{"compound": "rhombohedral Na2TlAgCl6 (sodium thallium silver chloride)", "space_group": "R3, #146", "method": "r2SCAN+rVV10", "formation energy [eV/atom]": -1.37}
{"compound": "C19H12INO", "space_group": "P21", "method": "r2SCAN+rVV10", "formation energy [eV/atom]": 0.04}
{"compound": "tetragonal CrZrF6 (chromium zirconium fluoride)", "space_group": "I4/mmm, #139", "method": "r2SCAN+U", "formation energy [eV/atom]": -3.52}
{"compound": "tetragonal Sr3Cu2O7 (strontium copper oxide)", "space_group": "I4/mmm, #139", "method": "r2SCAN", "formation energy [eV/atom]": -1.81}
{"compound": "tetragonal intermetallic LaRhPtAl2", "space_group": "P4/nmm, #129", "method": "r2SCAN", "formation energy [eV/atom]": -1.12}
{"compound": "tetragonal U2Tc3Si5 (uranium technetium silicide)", "space_group": "P4/mnc, #128", "method": "r2SCAN", "formation energy [eV/atom]": -0.60}
{"compound": "Cs2LaTbS4", "space_group": "P2/m", "method": "r2SCAN+rVV10", "formation energy [eV/atom]": -2.18}
{"compound": "Ti8SnBi2", "space_group": "C2/m", "method": "r2SCAN", "formation energy [eV/atom]": -0.21}
{"compound": "triclinic Tl2Cr2O7 (thallium chromium oxide)", "space_group": "P-1, #2", "method": "r2SCAN", "formation energy [eV/atom]": -1.63}
{"compound": "monoclinic intermetallic Ni2Zn", "space_group": "C2/m, #12", "method": "r2SCAN", "formation energy [eV/atom]": -0.14}
{"compound": "rhombohedral ThPuS2 (thorium plutonium sulfide)", "space_group": "R-3m, #166", "method": "r2SCAN", "formation energy [eV/atom]": -2.11}
{"compound": "monoclinic Pd8AuSb2 (palladium gold antimonide)", "space_group": "C2/m, #12", "method": "r2SCAN", "formation energy [eV/atom]": -0.30}